Computed values

tungstenite (WS2) in #194, +0.75% biaxial strain in the (0001) plane; DD-RSH-CAM; theoretical VBM–CBM gap 1.53 eV; vs measured: unstrained WS2 (P63/mmc): band gap 1.4 eV (bulk, indirect)
CaRu2S5O in Cm; MACE-MPA-0 (machine-learned potential) (remark: doubtful: it relaxed to a cell whose proportions differ from the given one's by over 8%); formation energy -0.68 eV per atom
Pd3GeSi2 in #123; r2SCAN meta-GGA; mean atomic volume 14.8 Å³/atom
BaNi3Zn2 in P6/mmm; LAK; formation energy -0.05 eV per atom
intermetallic ScGa3Al2 in #164; DFT (PBEsol) (remark: without LO-TO splitting); highest-frequency Γ mode without LO–TO splitting 277 cm⁻¹
copper mercury aluminum telluride CuHg2AlTe4 in #121; MACE-MPA-0 (machine-learned potential); formation energy -0.27 eV per atom
CrB-type YGe; WC; density of states within about 0.2 eV of the Fermi energy 0.513 states/eV per atom; mean carrier speed at the Fermi energy 4.493 10⁵ m/s
hafnium zirconium titanium oxide HfZr2TiO8 in #6, +1% biaxial strain in the (001) plane; DFT (PBEsol); mean atomic volume 19.8 Å³/atom
TiNbGe2As2 in #99; DFT (PBEsol); density of states within about 0.2 eV of the Fermi energy 0.274 states/eV per atom; shear modulus (VRH average) 94.33 GPa; modulus of elasticity (Hill average) 230.9 GPa; C11 256.2 GPa; C12 91.91 GPa; C13 63.24 GPa
zirconium molybdenum niobium nitride ZrMoNbN3 in #156; vdW-DF3-opt1; mean atomic volume 10.8 Å³/atom
Ge3Sb2S6 in R3m; r²SCAN+rVV10; density of states within about 0.4 eV of the Fermi energy 0.156 states/eV per atom
Al5P2As3 in #119, at 3 GPa; WC; theoretical VBM–CBM gap 1.22 eV
intermetallic Mg3HfZr5 in #8; PET-OMAD-S (machine-learned potential); shear modulus (VRH average) 24.82 GPa; modulus of elasticity (Hill average) 65.64 GPa; largest normal-mode wavenumber at the simulation cell's Brillouin-zone center 218.4 cm⁻¹; mixing energy relative to MgZr2 and MgHf2 in the R-3m structure -0.155 meV atom⁻¹; Poisson's ratio (Voigt–Reuss–Hill average) 0.322; polycrystalline P-wave velocity 4.028 km s⁻¹
zirconium nickel oxide Zr3NiO in #63, -1% biaxial strain in the (001) plane; MACE-MPA-0 (machine-learned potential) (remark: without LO-TO splitting); highest-frequency Γ mode without LO–TO splitting 346 cm⁻¹
Nb2TaMo3 in P4mm; HSE06 hybrid DFT (remark: without LO-TO splitting); highest-frequency Γ mode without LO–TO splitting 266 cm⁻¹
Cs4Sr4P2BiAs in #107; r2SCAN meta-GGA; density 3.991 g/cc; mean NN distance 3.312 angstrom; lattice constant a 7.783 angstrom; lattice parameter c 16.87 angstrom; avg. distance from As to its 4 NNs 3.119 angstrom; avg. distance from Bi to its 4 NNs 3.360 angstrom
Cd3Zn3S2Se4 in P3m1; DFT (PBEsol); formation energy -0.62 eV per atom
cadmium zinc telluride CdZnTe2 in #122; DFT (PBEsol); mean atomic volume 30.8 Å³/atom
intermetallic MgZrCu4 in #216; DFT (PBEsol); Poisson's ratio (Voigt–Reuss–Hill average) 0.292; polycrystalline P-wave velocity 5.447 km s⁻¹; polycrystalline transverse sound velocity 2.950 km s⁻¹; Debye temperature from elastic constants 405.8 K
tin germanide SnGe3 in #160; DFT (PBEsol); formation energy 0.04 eV per atom
Cd3PClI2 in #6; optB88-vdW; mean atomic volume 34.5 Å³/atom
Sc2PBi in P63/mmc, at 0.5 GPa; r²SCAN+SOC; density of states within about 0.2 eV of the Fermi energy 0.465 states/eV per atom
Zn2GeSiN4 in #121, -3% uniaxial strain along [001]; r2SCAN meta-GGA; lattice constant a 4.356 angstrom; lattice parameter c 8.963 angstrom; density 5.615 g/cc; mean NN distance 1.834 angstrom; shortest center-to-vertex distance in the Si coordination polyhedron 1.759 angstrom; first-shell Si bond distance (max.) 1.759 angstrom
In7Sn2 in P-31m, +0.8% biaxial strain in the (11-20) plane; HSE12s; theoretical VBM–CBM gap 0.00 eV